First-principles data

aluminum arsenide (AlAs), (001) plane strained biaxially by +0.5%
functional: GFN1-xTB (tight binding)
E(ε) − E(0): 0.246 meV/atom
avg. in-plane stress (+ = tension): 0.363 GPa

monoclinic Sn3Pb3SeS2Te3 (space group No. 8)
functional: rVV10
mean bond length between the Pb site and its 6 nearest neighbours: 3.178 Å

LiMg2Cd3O8 (space group R3m)
functional: PBEsol
DOS within ~0.4 eV of EF: 0.819 states/eV per atom

trigonal Ga4Al2P3As3 (space group No. 156)
functional: SevenNet-l3i5 (machine-learned potential)
formation energy: -0.4 eV/atom

monoclinic TaWMoAsP2 (space group No. 8)
functional: PBE
remark: doubtful: it includes the strain energy of another functional's geometry
formation energy: -0.5 eV/atom

Hf4SSe5Te2 (space group Pm)
functional: PBE+D3(BJ)
mean bond length between the Hf site and its 6 nearest neighbours: 2.720 Å

trigonal Al3AsSb2 (space group No. 156)
functional: PBE
unit-cell edge length a: 4.278 Å
c-axis lattice parameter: 21.16 Å
calculated density: 3.955 g/cm3
mean NN distance: 2.590 Å
shortest As–X distance (X in the first shell): 2.500 Å
longest As–neighbour distance in the first coordination sphere: 2.578 Å

CeRhIn5 (space group P4/mmm), -2.4% biaxial strain in the (001) plane
functional: PBE
perpendicular strain ε⊥ along the (001) normal: 1.950 %